Computed values

We ran r²SCAN on a neutral Te monovacancy (site 1 of 3) in Cd2 Mg2 Se1 Te3 (space group C2) (relative to the pure elements, supercell of 32 atoms) and found that its defect formation energy is 3.26 eV.

When a neutral As monovacancy (6-fold site) in tantalum diarsenide (space group C2/m) (36-atom cell, Ta-rich growth conditions) is calculated with r²SCAN+D3(BJ), the defect formation energy is 2.23 eV.

We ran HSE on a neutral Mn vacancy in MnNi5P (space group P4/mmm) (28-atom cell, from the pure elements) (remark: doubtful: it includes the strain energy of another functional's geometry) and found that its defect formation energy is 2.73 eV.

When a neutral Zn monovacancy (site 3 of 4) in Be2 Se1 Te5 Zn4 (space group Cm) (relative to the pure elements, supercell of 36 atoms) is calculated with r²SCAN+SOC (remark: doubtful: it includes the strain energy of another functional's geometry), the defect formation energy is 2.09 eV.

We ran HSE on a neutral Al monovacancy (next to 6 Al, 3 Co, 3 Ir and 2 Pt) in Al5 Co2 Ir2 Pt1 (space group C2/m) (relative to the pure elements, supercell of 30 atoms) (remark: doubtful: it includes the strain energy of another functional's geometry) and found that its defect formation energy is 2.80 eV.

When a neutral Cd monovacancy (site 1 of 4) in Cd2 S2 Te1 Zn1 (space group P3m1) (relative to the pure elements, supercell of 36 atoms) is calculated with MACE-MPA-0+D3(BJ) (machine-learned potential), the defect formation energy is 2.80 eV.

We ran HSE on a neutral Co monovacancy (site 1 of 2) in Co2 Mo1 Ru7 (space group Cm) (relative to the pure elements, supercell of 30 atoms) (remark: doubtful: it includes the strain energy of another functional's geometry) and found that its defect formation energy is 1.58 eV.

We ran HSE on a neutral In self-interstitial in In1 S4 Sc6 (space group P2_1/m) (relative to the pure elements, supercell of 44 atoms) (remark: doubtful: it includes the strain energy of another functional's geometry) and found that its defect formation energy is 3.59 eV.

We ran PET-OMat-S (machine-learned potential) on a neutral In-on-Al antisite defect (next to 4 Sb) in Al1 In2 P1 Sb2 (space group P3m1) (relative to the pure elements, supercell of 48 atoms) and found that its defect formation energy is 0.15 eV.

We ran SevenNet-l3i5 (machine-learned potential) on a neutral Ir self-interstitial in As4 Ir1 Ni3 Y2 (space group P-4m2) (relative to the pure elements, supercell of 30 atoms) (remark: doubtful: a label or description may not fit the structure that was computed) and found that its defect formation energy is 1.63 eV.

When a neutral Al monovacancy (next to 2 Al and 10 Pt) in Al5 Pt11 (space group P2/m) (32-atom cell, Pt-rich growth conditions) is calculated with PET-OMAD-S (machine-learned potential), the defect formation energy is 0.38 eV.

We ran vdW-DF3-opt1 on a neutral Ag-on-Ca antisite defect in Ag1 Bi1 Ca1 Sr1 (space group F-43m) (relative to the pure elements, supercell of 32 atoms) and found that its defect formation energy is 1.90 eV.

When a neutral Ir-on-Al antisite in Mo3IrPtAl3 (space group R3) (32-atom cell, from the pure elements) is calculated with PET-MAD-S 1.6 (machine-learned potential), the defect formation energy is 0.38 eV.

When a neutral Pt-on-Cu antisite defect (site 1 of 3) in As1 Cu5 Pt6 (space group Immm) (relative to the pure elements, supercell of 36 atoms) is calculated with r²SCAN+SOC (remark: doubtful: it includes the strain energy of another functional's geometry), the defect formation energy is 0.26 eV.

We ran GGA-PBEsol on a neutral Fe-on-Cu antisite defect in Cu2 Fe1 Pt9 (space group P4/mmm) (relative to the pure elements, supercell of 48 atoms) (remark: not the ground state) and found that its defect formation energy is -0.51 eV.

We ran AM05 on neutral H at an interstitial site in Al1 Ru6 Ti5 (space group Immm) (relative to the pure elements, supercell of 24 atoms) (remark: doubtful: it includes the strain energy of another functional's geometry) and found that its defect formation energy is -0.01 eV.

We ran r²SCAN on a neutral O self-interstitial in Bi2 Ir1 Li1 O6 (space group R3) (relative to the pure elements, supercell of 30 atoms) and found that its defect formation energy is 1.15 eV.

We ran GGA-PBEsol on a neutral vanadium monovacancy (site 5 of 6) in ordered V7W0.5Mo0.5 (space group Cmmm) (relative to the pure elements, supercell of 32 atoms) and found that its defect formation energy is 3.09 eV.

We ran r²SCAN on a neutral P-on-As antisite defect (site 2 of 2) in As4 In7 P3 (space group Imm2) (relative to the pure elements, supercell of 28 atoms) and found that its defect formation energy is 0.04 eV.

We ran MACE-MPA-0 (machine-learned potential) on a neutral P-on-Rh antisite defect in Ca1 Co1 P2 Rh1 (space group I-4m2) (relative to the pure elements, supercell of 25 atoms) and found that its defect formation energy is 2.75 eV.

When a neutral Te self-interstitial in Hg4 Se1 Te4 Zn1 (space group I-4) (relative to the pure elements, supercell of 30 atoms) is calculated with HSE (remark: doubtful: it includes the strain energy of another functional's geometry), the defect formation energy is 1.83 eV.

We ran HSE on a neutral Cr vacancy in a sheet of Cr2PdTe6 (36-atom cell, from the pure elements) (remark: doubtful: it includes the strain energy of another functional's geometry) and found that its defect formation energy is 2.64 eV.

We ran HSE on a neutral Rh vacancy in IrRh (space group Pmmn) (32-atom cell, Ir-rich) (remark: doubtful: it includes the strain energy of another functional's geometry) and found that its defect formation energy is 1.97 eV.

We ran r²SCAN on a neutral Ta monovacancy (site 2 of 2) in C6 Ta3 Ti2 W1 (space group P-1) (relative to the pure elements, supercell of 24 atoms) and found that its defect formation energy is 4.38 eV.